Simulation summary

formula	symmetry	case	theory	longest distance from Ge to its first shell of neighbours [Å]
Ge2N2O	Cmc21	+1.6% biaxial strain in the (001) plane, other dimensions held	DFT (PBEsol)	1.845